{"formula": "ordered Sc0.5In0.25Al0.25N(110) slab", "sg": "No. 99", "case": "6.7 Å thick", "xc": "HISS", "theoretical Eg^dir [eV]": 3.041}
{"formula": "Y2Sc2CSb2", "sg": "I4/mmm", "case": "Ge substituting for Sb, 1 in 10", "xc": "HISS", "electronic density of states near the Fermi level (within about 0.4 eV) [states/eV per atom]": 0.585}
{"formula": "ScZnIn", "sg": "P-62m", "case": "(10-10) surface, 13.1 Å film", "xc": "SevenNet-l3i5 (machine-learned potential)", "surface formation energy [J/m^2]": 0.87}
{"formula": "HfGa2-type TiAl2", "case": "Sn substituting for Ti, 1 out of 8", "xc": "HSE06 hybrid DFT", "substitution energy E_sub [eV]": 2.94}
{"formula": "PtTeSe4", "case": "sheet", "xc": "HSEsol", "IP [eV]": 5.55}
{"formula": "Al1 Cd1 In1 Se4", "sg": "No. 82", "case": "P substituting for Se, 1 out of 20", "xc": "HSE06 hybrid DFT", "theoretical widest DOS gap near the Fermi level EF [eV]": 1.792, "theoretical gap between the highest occupied and lowest unoccupied levels [eV]": 1.792, "net spin magnetization integrated over the cell [Bohr magnetons]": 1, "largest on-site spin moment [Bohr magnetons]": 0.370}
{"formula": "NaBaAgSnS4", "sg": "I-4", "case": "neutral S vacancy, 32-atom cell, from the pure elements", "xc": "DFT (PBEsol)", "ΔEf [eV]": 1.48}
{"formula": "Pt2Ag5", "sg": "C2/m", "case": "(100) surface, 8.9 Å film", "xc": "DFT (PBEsol)", "theoretical bandgap [eV]": 0.00}
{"formula": "CrMoF6", "sg": "R-3", "case": "neutral Mo vacancy, 32-atom cell", "xc": "DFT-LDA", "net spin magnetization integrated over the cell [Bohr magnetons]": 18, "largest on-site spin moment [Bohr magnetons]": 2.877}
{"formula": "ordered CdSe0.6Te0.4(100) slab", "sg": "No. 119", "case": "6.6 Å thick", "xc": "DFT-LDA", "IP [eV]": 5.50}
{"formula": "Ce1 H2 O6 P2", "sg": "No. 164", "case": "2D sheet, number of layers: 3", "xc": "HISS", "IP [eV]": 8.46}
{"formula": "Os1 Sb1 Ta1", "sg": "No. 216", "xc": "r2SCAN meta-GGA", "directional harmonic mean hole mass ⟨1/mh*⟩⁻¹ [m_0]": 0.539}